First-principles data

adlayer of atomic Al on Al-terminated γ-TiAl(110), slab area 1.37 × 10⁻¹⁴ cm² per cell; rev-vdW-DF2 (remark: not checked against measurements); adsorbate formation energy averaged over the layer, 0.7 nm⁻², taking Al(s) as the zero of energy for Al 0.23 eV; adsorbate formation energy averaged over the layer, 8.8 nm⁻², taking Al(s) as the zero of energy for Al -0.15 eV; adsorbate formation energy averaged over the layer, 11.0 nm⁻², taking Al(s) as the zero of energy for Al -0.15 eV; adsorbate formation energy averaged over the layer, 17.5 nm⁻², taking Al(s) as the zero of energy for Al -0.12 eV
Sc₂Ru₁₂P₇ (#174), geometry optimized at the r²SCAN level; LAK + Boltzmann transport with a constant relaxation time (remark: the same calculation in r2SCAN missed its lab check on Hall coefficients for a constant mean free path; so anisotropic that a polycrystal's value can lie far from the mean); weak-field ordinary Hall coefficient at 295 K with the magnetic field along the a axis 0.429 ×10⁻¹⁰ m³/C; low-field ordinary Hall coefficient RH at 295 K for B ∥ c 6.96 ×10⁻¹⁰ m³/C; orientation-averaged normal Hall coefficient at 295 K (low field, negative for n-type conduction) 2.60 ×10⁻¹⁰ m³/C
ZrF₄(s) (C2/c), etch reaction ZrF4(s) + 2 Hhfac(g) → ZrF2(hfac)2(g) + 2 HF(g); rev-vdW-DF2//r²SCAN+rVV10 (remark: only r2SCAN+rVV10 has a lab check's verdict); overall reaction energy per atom removed 1.68 eV
cubic diindium trioxide, complex formed by N replacing O and an interstitial F atom (N(O)–Fᵢ), charge -1, spin 1/2, about C1 symmetry, nucleus: N with 3 In at 2.13 to 2.19 Å, part of the defect and with the most spin; r²SCAN on HSE06 geometries (remark: a lower, rearranged state exists; in a test radical the isotropic part was over 25% off the all-electron value); ¹⁴N Fermi contact hyperfine constant 49.8 MHz; ¹⁴N anisotropic hyperfine constant b (A∥ = a + 2b) 36.6 MHz
otherwise H-covered Si(001)-2×1, reaction SiCl4(g) → SiCl3* + Cl* (dissociative adsorption) at the two atoms of one dimer (bare Ge and bare Ge), 2.36 nm² cell; transition-state theory on HSE06-D3(BJ)//r²SCAN+rVV10 with a ωB97M-V cluster correction (remark: r2SCAN+rVV10 missed its lab check on barriers); log₁₀ of the first-order rate constant for reaction from the adsorbed state, in s⁻¹, at 800 °C 9.1; log₁₀ of the first-order rate constant for reaction from the adsorbed state, in s⁻¹, at 1000 °C 9.5
hydroxylated (0001) face of wurtzite-phase ZnO with bridging OH at an areal density of 5.6 nm⁻², band of the antisymmetric deformation of CH3 bonded to Si (6 modes per cell) at the reacting site after the step O-H* + SiMe3(NMe2) → O-SiMe3* + HNMe2, computational cell 1.1 nm² in area; r²SCAN+rVV10 (remark: not checked against measurements; the slab has an unscreened polarization field; the product may have lower forms); per-cell infrared absorption intensity for light polarized normal to the surface 4.8 km/mol
amorphous InGaZnO₄ (a-InGaZnO₄), In atom (with a share of the trapped electrons; neighbours O at 2.09, 2.21, 2.28 and 2.36 Å; nearest metal Zn at 2.52 Å; 2.92 Å from the defect) at interstitial H (charge -1; as a hydroxyl; nearest metals Zn at 2.6 Å, Ga at 2.7 Å, In at 2.7 Å, Zn at 2.8 Å and Ga at 2.8 Å); r²SCAN ΔSCF (remark: not checked against measurements; a learned potential made the glass; metals trap two of the electrons, and in HSE06 such forms are almost never as stable as charge +1; without the cell's charged background, about 0.2 eV higher per unit of positive charge); In 3d XPS binding energy shift vs. the mean over In atoms in the defect-free film -0.26 eV
gas-phase reaction MoHI3 → MoI2 + HI; r²SCAN-D4//ωB97M-V (remark: not checked against measurements; the products need a change of spin); Δ‡H at 298 K (one step) 254.6 kJ/mol
180° domain wall on (010) in polar orthorhombic (Pca21) Hf₀.₉₈₂Si₀.₀₁₈O₂, tetragonal distortion pattern reversed across the wall, polar layers aligned, Pbca-like at the wall, single random configuration of 168 sites; PBEsol on r²SCAN+rVV10 geometries (remark: not checked against measurements); γDW -27 mJ/m²; mean barrier for the wall to move one step, held flat (with oxygen staying in its cation tetrahedron) 489 mJ/m²
gas-phase dissociative ionization e⁻ + Co(OMe) → Co⁺ + OCH3 + 2 e⁻; CCSD(T)//ωB97X-D3(BJ) (remark: not checked against measurements; a ground state's spin is unsure); minimum energy thermochemically required for the reaction at 0 K 10.62 eV
Cl-terminated Ge(111), reaction SiH3(g) + Cl* → SiH3Cl(g) (abstraction by a radical) at a surface Ge atom, slab model with a 1.25 nm² lateral cell; HSE06-D3(BJ)//r²SCAN+rVV10 with a CCSD(T) cluster correction (remark: not checked against measurements); binding energy before reaction (negative if bound) -0.17 eV; reaction energy after desorption of the gaseous product, relative to the separated reactants -1.10 eV
h-BN-like AlN with 25% In substitution on the cation sublattice, layers constrained to be planar, relaxed lattice parameters and positions (zero stress), one Al₃₆In₁₂N₄₈ SQS, no configurational averaging; LDA (remark: the same calculation in HSE06 missed its lab check); computed energy gap (counting any defect levels) 1.98 eV
intermediate structure of antiparallel bilayer PtS₂ halfway between its AbC-AcB and AbC-BaC states, anion sites in capitals, lowest plane first, at a biaxial strain of -2%; r²SCAN+rVV10 (remark: not checked against measurements); relative stacking energy (AbC AcB set to zero) 19.35 meV per unit cell; vertical separation between the closest atomic planes of neighboring layers 3.120 Å
pyridine adsorbed on fluorinated rutile SnO2(110), with 4.7 terminal F and 4.7 bridging F per nm², adsorbed as the whole molecule, 0.78 per square nanometre; r²SCAN+rVV10; min. d(N–Sn), adsorbate N to surface Sn 2.28 Å
organosilicate glass (SiCOH) with CH2 as a quarter of its bridges (modelled as Si32C16O48H32), one NH3 molecule, at one cell's lowest site, centred 2.08 Å from the nearest atom of the undisturbed glass, closest contact H to H 2.28 Å, at rest; r²SCAN+rVV10 (remark: the glass is a bond-switching model); 7th highest harmonic frequency of the guest (host atoms fixed) 290 cm-1; 8th highest harmonic frequency of the guest (host atoms fixed) 190 cm-1; 9th highest harmonic frequency of the guest (host atoms fixed) 170 cm-1; 10th highest harmonic frequency of the guest (host atoms fixed) 140 cm-1; 11th highest harmonic frequency of the guest (host atoms fixed) 80 cm-1; 12th highest harmonic frequency of the guest (host atoms fixed) 70 cm-1
dissociation of adsorbed CH₄ into CH₃* and H* on Al-terminated Al₃Ta(110); r²SCAN+rVV10//rev-vdW-DF2 (remark: not checked against measurements); ΔE_rxn (species adsorbed separately) 0.60 eV
A-lanthanum sesquioxide, Mn replacing La (Mn(La)), spin-polarized, total moment 1 μB at charge state +3 and 2 μB at charge state +2; HISS + one-dimensional multiphonon theory with HSE06 coupling (remark: the spin is unsure; may be a broken-symmetry spin state; the host also self-traps holes; such values missed their lab check badly, and real capture can be far faster); direct MPE hole capture cross section at room temperature (initial charge +2) 2.4e-18 cm²
amorphous SiBCN network in which 8% of the atoms are hydrogen (simulation cell Si₂₈B₂₄N₅₄C₈H₁₀), reaction Si-C + HF → Si-F + H-C of one molecule with one Si-C bond, one bond selected for low ETS, r = 1.9 Å, θ(Si–C–X) = 91°/109°/118°, nearest neighbors of attacked Si: 3 N and 1 C, of leaving C: 2 B and 2 Si; r²SCAN+rVV10 (remark: this method missed its lab check on reaction energies; the glass is a bond-switching model; this glass's gap and easiest reactions may be those of defects; the molecule splits at another bond first; the attacked bond doesn't fully break); ΔEr with respect to the isolated gas molecule and the empty glass host (exothermic if < 0) -0.07 eV
alpha-aluminum(III) oxide (#167), complex formed by an interstitial H atom and an interstitial H atom (Hᵢ–Hᵢ), ground-state structure at each charge state q; HSE (remark: not checked against measurements); ΔE_form at ε_vol = -1.5% (hydrostatic), q = +2, EF at VBM 198 meV; ΔE_form at ε_vol = +1.5% (hydrostatic), q = +2, EF at VBM -199 meV; formation enthalpy change of the defect in charge state +2 with -2% equibiaxial strain in the (001) plane, Fermi energy at the valence-band edge 379 meV; formation enthalpy change of the defect in charge state +2 with +2% equibiaxial strain in the (001) plane, Fermi energy at the valence-band edge 56 meV; strain-induced shift in formation energy for the lowest-energy defect orientation, uniaxial stress along [100], -1% strain, q = +2, EF = E_VBM 60 meV; strain-induced shift in formation energy for the lowest-energy defect orientation, uniaxial stress along [100], +1% strain, q = +2, EF = E_VBM -6 meV
Hf(NH₂)₃ + Cl⁺ + 2e⁻ channel in the electron ionization of gas-phase HfCl(NH₂)₃; B2GP-PLYP-D3(BJ)//ωB97X-D3(BJ) (remark: not checked against measurements); minimum energy thermochemically required for the reaction at 0 K 18.43 eV
unimolecular gas-phase decomposition of PH₂(CF₃) to PH₂ + CF₃; CCSD(T)//ωB97X-D3(BJ) (remark: not checked against measurements); ΔE_diss(0 K) 3.07 eV
m-phase HfO₂ (P21/c) with a tin content of 6.25% of all cations, lattice-matched to the polar phase's (111) plane under +2% biaxial strain, own minimum-energy orientation, cation disorder from a single Hf₃₀Sn₂O₆₄ SQS; r²SCAN+rVV10; average Bader charge per Sn atom 2.61 e; average Bader charge per Hf atom 2.72 e; average Bader charge per O atom -1.36 e
SiBr₄ + N₂H₄ → SiBr₃NHNH₂ + HBr (gas-phase protonolysis); transition-state theory with Eckart tunneling on PBE0-D3(BJ)//ωB97X-D3(BJ) (remark: the same calculation in ωB97M-V missed its lab check on rates); log₁₀[k∞(100 °C)/(cm³ molec⁻¹ s⁻¹)] -18.8; log₁₀[k∞(200 °C)/(cm³ molec⁻¹ s⁻¹)] -17.8; log₁₀[k∞(300 °C)/(cm³ molec⁻¹ s⁻¹)] -17.2; log₁₀[k∞(400 °C)/(cm³ molec⁻¹ s⁻¹)] -16.7
vapor-phase conversion of RuCl₄ and SiH₃ into RuCl₃ and SiH₃Cl by an abstraction mechanism; transition-state theory with Eckart tunneling on PBE0-D3(BJ)//ωB97X-D3(BJ) (remark: not checked against measurements; in ωB97M-V at 300 °C it's limited by collisions, so only an upper bound; a ground state's spin is unsure; needs a change of spin, so may be far slower; overstated, as the saddle lies below the reactants); log10 k at 100 °C (quartet path, high-pressure limit, k in cm³ molecule⁻¹ s⁻¹) -9.4; log10 k at 200 °C (quartet path, high-pressure limit, k in cm³ molecule⁻¹ s⁻¹) -9.3; log10 k at 300 °C (quartet path, high-pressure limit, k in cm³ molecule⁻¹ s⁻¹) -9.3; log10 k at 400 °C (quartet path, high-pressure limit, k in cm³ molecule⁻¹ s⁻¹) -9.2
polar tetragonal (P4mm) BaTiO₃(001) slab between the (001) faces of two short-circuited platinum electrodes, 13 cation planes thick, ending in TiO2, fcc Pt strained to fit the film, abrupt single-domain model; RPBE on r²SCAN+rVV10 geometries (remark: the same calculation in HSE06 missed its lab check; carriers spilled into the film in r2SCAN+rVV10, so barriers and fields reflect a pinned band edge, not the interface); electron injection barrier at the electrode from which the polarization points away 0.19 eV; electron Schottky barrier height with polarization pointing toward the interface -0.29 eV; hole barrier height for polarization directed away from the interface 1.70 eV; p-type SBH (polarization into the interface) 2.18 eV
benzene adsorbed on fluorinated monoclinic HfO2(-111), with 18.3 F per nm², coverage 0.76 per nm², intact; HSE06-D3//r²SCAN+rVV10 (remark: not checked against measurements; the surface is metastable, as it has a lower form); adsorption energy, defined as E(adsorbate/surface) − E(surface) − E(free adsorbate) -0.65 eV
tetragonal (P42/nmc) ZrO2 with Sn on 18.8% of the cation sites, stress-free, one quasi-random Zr26Sn6O64 cell; HSE (remark: the same calculation in r2SCAN+rVV10 missed its lab check; the tetragonal cell is distorted, and is tetragonal only on average); orientationally averaged static dielectric constant, clamped cell 60.3; smallest principal static relative permittivity, strain-clamped 18.1; middle eigenvalue of the static dielectric tensor at fixed strain 70.9; highest principal component of the static clamped-strain permittivity 91.8
SiOC(CH₃)(CHC(CH₃)(O))/Rh(111); RPBE//rev-vdW-DF2 (remark: the same calculation in rev-vdW-DF2 missed its lab check); reaction energy of formation from gaseous CH₄, H₂O, SiH₄ and H₂ 5.34 eV
non-crystalline AlOF, reaction Al* + F* + Ga(NMe2)3(g) → Al(NMe2)* + GaF(NMe2)2(g) at a top Al atom (originally bonded to 4 F and 2 O), 1.39 nm² cell of a rebuilt version of the surface; r²SCAN+rVV10 (remark: not checked against measurements; one site of one small amorphous model); ΔE_uptake of the ligand 0.05 eV
pristine Mo(110), trimethylindium adsorbed, 1.12 nm² of surface per supercell; r²SCAN+rVV10; nearest-neighbor distance from the molecule's C to surface Mo 2.77 Å; net Bader charge of the adsorbed molecule -0.06 e
amorphous gallium zinc oxide with an atomic Ga:Zn ratio of 5:1, Ga atom (bonded to 5 O and 1 H; to 4 O without the defect; 1.84 Å from the defect) at an O vacancy holding one H (charge +1; as H on metal; the missing O was bonded to 3 Ga; nearest metals Ga at 1.8 Å, Ga at 2.0 Å, Ga at 2.0 Å, Zn at 3.2 Å and Ga at 3.4 Å); r²SCAN (remark: such values missed their lab check; a learned potential made the glass; includes a lasting rearrangement of the glass); ⁷¹Ga C_Q -20.5 MHz; quadrupolar asymmetry 0.74
Ta (Im-3m), jump of one host Ta atom into a neighboring Ta vacancy, 2.86 Å jump with fractional vector 0.5, 0.5, 0.5; PBEsol + a wind-force scattering model (remark: the same calculation in r2SCAN missed its lab check; its sign is often wrong in transition metals); electron-wind coefficient K = Z*_wind ρ for current along the jump (negative for a push along the electron flow) 105 uOhm cm